Simulation summary

According to rev-vdW-DF2, the reaction Al(C2H5)2(hfac)* → Al(C2H5)2* + hfac* on Al/Cu-terminated θ-CuAl2(101) (hfac: hexafluoroacetylacetonate) (remark: this method puts whole depositions too far uphill; the surface itself rearranges) has a reaction energy with each species adsorbed separately of 0.64 eV.
According to r2SCAN+rVV10, the reaction Zn-O + HCl → Zn-Cl + H-O of one molecule with one Zn-O bond in glassy Zn2SiO4 (at one 2 Å bond picked as typical, with the attacked Zn bonded to 5 O, and the leaving O to 4 Zn at angles of 87°, 119° and 126° to the bond) (remark: this method missed its lab check on reaction energies; a learned potential made the glass; other bonds change too; the search is unsure in glasses with a metal; the molecule falls apart with no barrier; includes a lasting rearrangement of the glass) has an overall reaction energy from the free gas molecule and guest-free glass to the product (negative if downhill) of 0.31 eV.
At the HSE06-D3(BJ)//r2SCAN+rVV10 level, the reaction Zn (adatom) + Ga (top layer) → Zn (top layer) + Ga (adatom) (an adatom's exchange into the top layer) on adsorbate-free GaP(110) (1.25 nm² cell) (remark: not checked against measurements) shows an energy change of the reaction of -0.05 eV.
According to ωB97M-V//r2SCAN+rVV10, the etch step (*N)2(*NH)Si(NH2) + HCl(g) → (*N)2(*NH)SiCl + NH3(g) (HCl replacing NH2) on beta-Si3N4 (0001) surface bearing 6.0 NH2 and 6.0 NH per nm² (1.50 nm² cell) (remark: not checked against measurements) has a net reaction energy including product desorption, relative to the separated reactants of -0.46 eV, a final-state energy before desorption, relative to the separated reactants of -0.72 eV and a product desorption energy of 0.26 eV.
At the rev-vdW-DF2 level, *CH2CHCHCH2 + *O → *CH2CHCHCH + *OH on Rh(100) (remark: not checked against measurements) shows a reaction energy with each species adsorbed separately of -0.02 eV.
At the r2SCAN+rVV10 level, the etch step *InF3 + *O + HF(g) + HF(g) → *InF3-F + *O-H + HF(g) (HF splitting its H-F bond over InF3 and O, with a second HF as the proton's relay) on In2O3(111) (bixbyite), fluorinated with 10.1 F atoms per nm² (at a site with one In that starts bonded to O at 2.09, O at 2.17, O at 2.29, F at 2.11, F at 2.16 and F at 2.24 Å, 1.78 nm² cell) (remark: not checked against measurements; a surface atom is also pulled from its site; the surface has many forms, and lower ones may exist) shows an energy of the separated products relative to the separated reactants of -0.32 eV, an adsorbed product complex energy with respect to the isolated reactants of -0.80 eV and a desorption energy of the gas-phase product of 0.48 eV.
According to r2SCAN+rVV10//rev-vdW-DF2, Al(acac)I2(ads) → AlI2(ads) + acac(ads) on NiAl(100) with Al termination (acac: acetylacetonate) (remark: this method puts whole depositions too far uphill; an adsorbate has partly split) has a reaction energy with each species adsorbed separately of 0.45 eV.
According to r2SCAN+rVV10, the ligand transfer F* + Si(CH3)4 → CH3* + SiF(CH3)3, which hands CH3 to the added Ga atom (originally bonded to 6 F) on GaF3(01-12) with one added GaF3 unit (2.01 nm² cell) (remark: not checked against measurements; a surface atom is also pulled from its site; the product has a lower form) has a net reaction energy including product desorption, relative to the separated reactants of -0.69 eV and a product desorption energy of 1.43 eV.
At the RPBE//rev-vdW-DF2 level, Al(N(CH3)2)2(a) + ZrI4(a) → Al(N(CH3)2)2I(a) + ZrI3(a) on Al-terminated D023-ZrAl3 (110) (remark: this method puts whole depositions too far uphill) shows a reaction energy with each species adsorbed separately of 0.18 eV.
At the RPBE//r2SCAN+rVV10 level, the reaction 2 Sb (top layer) → Sb2(g) + a dimer vacancy (desorption of a group V dimer) at the two atoms of one dimer (bare Sb and bare Sb) on clean Si(001)-2×1, with its top layer of Sb (2.36 nm² cell) (remark: not checked against measurements; for the first to leave a perfect terrace) shows a ΔE_rxn (separated products) of 3.15 eV.
At the RPBE//rev-vdW-DF2 level, the reaction SiH3Cl* → SiH3* + Cl* on Ni/Si-terminated NiSi(111) precovered with 1.9 dmap per nm² (1.54 nm² cell, dmap: 1-dimethylamino-2-propoxide) (remark: not checked against measurements; the layer has a lower arrangement that the search missed) shows a reaction energy with each species adsorbed separately of -0.96 eV.
At the r2SCAN+rVV10//rev-vdW-DF2 level, HCOOH(a) → CHOH(a) + O(a) on Ru(0001) precovered with 1.3 hexafluoroacetylacetonato ligands/nm² (1.59 nm² cell, hfac: hexafluoroacetylacetonate) (remark: not checked against measurements; an adsorbed state may be short-lived) shows a reaction energy with each species adsorbed separately of -0.63 eV.
At the r2SCAN+rVV10//rev-vdW-DF2 level, SiHF2_ads → SiF2_ads + H_ads on silicon-terminated Mo5Si3(110) (remark: not checked against measurements) shows a reaction energy with each species adsorbed separately of -0.02 eV.
At the optB88-vdW//rev-vdW-DF2 level, the elementary step CH2N* → HCN* + H* at the Al/Ru-terminated (110) surface of RuAl (remark: not checked against measurements) shows a reaction energy with each species adsorbed separately of -0.18 eV.
According to r2SCAN+rVV10, the reaction O-H* + O-SiH2(NHtBu)* → (O)2SiH2* + tBuNH2 (later ligand exchange; following O-H* + SiH2(NHtBu)2 → O-SiH2(NHtBu)* + tBuNH2; the grafted Si is bonded to one O of the surface) on hydroxylated α-Al2O3(0001), with 15.3 bridging OH per nm² (1.37 nm² cell) (remark: not checked against measurements) has a reaction energy to separated products at the most favorable site found of 0.46 eV.
According to RPBE//rev-vdW-DF2, dmap* + H2O2* → Hdmap* + OOH* on Cu(111) (Hdmap: 1-dimethylamino-2-propanol, dmap: 1-dimethylamino-2-propoxide) (remark: not checked against measurements) has a reaction energy with each species adsorbed separately of 0.12 eV.
At the RPBE//rev-vdW-DF2 level, the reaction Hf(MeCp)(NH3)* → Hf(MeCp)(NH2)* + H* on Hf/N-terminated HfN(100) (remark: this method puts whole depositions too far uphill) shows a reaction energy with each species adsorbed separately of -1.93 eV.
According to optB88-vdW//rev-vdW-DF2, the reaction ScCp2Cl* + SiH3* → ScCp2* + SiH3Cl* on Sc/Si-terminated ScSi(010) (axes c < a < b) (remark: this method puts whole depositions too far uphill) has a reaction energy with each species adsorbed separately of 1.62 eV.
At the r2SCAN+rVV10//rev-vdW-DF2 level, *CCHCHO + *O → *CCHCO + *OH on Pt(111) (remark: not checked against measurements) shows a reaction energy with each species adsorbed separately of -0.26 eV.
At the rev-vdW-DF2 level, Ni(CH2CHCH2)2(ads) → Ni(CH2CHCH2)(ads) + CH2CHCH2(ads) on δ-Ni2Si(100) with Ni termination, axes b < a < c (remark: this method puts whole depositions too far uphill) shows a reaction energy with each species adsorbed separately of -0.34 eV.
According to RPBE//r2SCAN+rVV10, the reaction N-H* + MgCp2 → N-Mg(C5H5)* + CpH (first ligand exchange) on α-cristobalite SiO2(101) surface with 4.9 NH2/nm² (1.63 nm² cell) (remark: not checked against measurements; the surface is metastable, as it has a lower form) has an energy of the separated products relative to the separated reactants of 0.17 eV, a reaction energy ΔE from non-interacting reactants to adsorbed products, desorption not included of 0.79 eV and a desorption energy of the gas-phase product of -0.62 eV.
According to r2SCAN+rVV10//rev-vdW-DF2, acac* → CH3C(O)CHC(CH2)O* + H* on the Ir(100) surface (acac: acetylacetonate) (remark: not checked against measurements) has a reaction energy with each species adsorbed separately of -0.78 eV.
According to rev-vdW-DF2, the Si2Cl6* → 2SiCl3* step on Si-terminated NbSi2(10-12) + 3.9 Si/nm² (1.53 nm² cell) (remark: not checked against measurements; the surface itself rearranges; the search may have missed a lower arrangement of the layer) has a reaction energy with each species adsorbed separately of -1.60 eV.
According to optB88-vdW//rev-vdW-DF2, the surface reaction SiI3OH* → SiI3* + OH* on tetragonal MoSi2(110) (Mo/Si termination) (remark: not checked against measurements) has a reaction energy with each species adsorbed separately of 0.07 eV.
At the r2SCAN+rVV10 level, the reaction Ge-Se + H2 → Ge-H + H-Se of one molecule with one Ge-Se bond in amorphous GeSe (at one 2.52 Å bond picked as typical, with the attacked Ge bonded to 3 Se, and the leaving Se to 2 Ge at an angle of 109° to the bond) (remark: this method missed its lab check on reaction energies; a learned potential made the glass; the attacked bond doesn't fully break; includes a lasting rearrangement of the glass) shows an overall reaction energy from the free gas molecule and guest-free glass to the product (negative if downhill) of 1.16 eV.
At the optB88-vdW//rev-vdW-DF2 level, the elementary step CH4* → CH3* + H* on IrAl(110) (Al/Ir termination) precovered with 7.8 CH3 nm⁻² (1.02 nm² cell) (remark: not checked against measurements) shows a reaction energy with each species adsorbed separately of 1.46 eV.
According to r2SCAN+rVV10, the etch step (*Ge)(*GeH)2GeI + I2(g) → (*Ge)(*GeH)GeI2 + *GeHI (I2 breaking the Ge-Ge chain bond) on H-terminated Ge(110) with one H per top-layer Ge atom (1.36 nm² cell) (remark: not checked against measurements; a ligand bridges two atoms, which the equation doesn't show; other bonds change too) has a ΔE_rxn (separated reactants → product) of 0.90 eV.
According to rev-vdW-DF2, the reaction ZrCpCl3* → ZrCpCl2* + Cl* on Si-terminated ZrSi2(021) (axes c < a < b) (remark: this method puts whole depositions too far uphill) has a reaction energy with each species adsorbed separately of -1.04 eV.
According to r2SCAN+rVV10, the ligand transfer Cl* + Al(CH3)3 → CH3* + AlCl(CH3)2, which hands CH3 to a top Co atom (originally bonded to 5 Cl) on CoCl2(10-14) facet (1.49 nm² cell) (remark: not checked against measurements; its electronic state is in doubt) has a final-state energy before desorption, relative to the separated reactants of -0.40 eV and a product desorption energy of 1.03 eV.
At the rev-vdW-DF2 level, CH3NCH* → CH3NC* + H* on Ni(111) (remark: not checked against measurements) shows a reaction energy with each species adsorbed separately of -0.20 eV.
At the r2SCAN+rVV10//rev-vdW-DF2 level, the reaction Ta(CH3O)(NH2)* + H* → Ta(NH2)* + CH3OH* on N-terminated ε-TaN(10-11) (remark: this method puts whole depositions too far uphill) shows a reaction energy with each species adsorbed separately of 2.05 eV.
At the ωB97M-V//r2SCAN+rVV10 level, the reaction TiCl4 → TiCl3* + Cl* (dissociative adsorption) on bare β-Ga2O3(010) (1.37 nm² cell) (remark: not checked against measurements) shows a reaction energy relative to the separated reactants, product at the best site found of -4.63 eV.